aluminum nitride, vanadium-for-Al substitution, charge 0, spin 1, about C3v symmetry, nucleus: N with 3 Al at 1.87 to 1.89 Å and 1 V at 1.97 Å, 1.97 Å from the atom with the most spin, mean of 3 alike by hybrid DFT (HSE06) -> isotropic ¹⁴N hyperfine coupling a -2.92 MHz, axial ¹⁴N hyperfine coupling b (A∥ = a + 2b) -0.41 MHz, quadrupole coupling eQVzz/h of ¹⁴N -0.21 MHz, field-gradient asymmetry η 0.86, net spin on the atom (in its Voronoi cell) 0.019 electrons, net s spin on the atom (in its PAW sphere) -0.002 electrons